Computed values

Formula, Symmetry, System, Method, Result
ThRu3Si2, P6/mmm, (10-11) surface, r²SCAN, surface energy σ 2.09 J m⁻²
scandium indium titanium selenide (Sc7In8TiSe16), C2/m, -, HSEsol, computed electronic band gap 0.29 eV
zirconium indium antimonide (Zr10In3Sb3), P-62m, -, r2SCAN+rVV10, volume per atom 22.4 Å3/atom
pyrite-type MgTe2, -, -, G0W0 from r2SCAN, computed electronic energy gap Eg in the G0W0 approximation 2.21 eV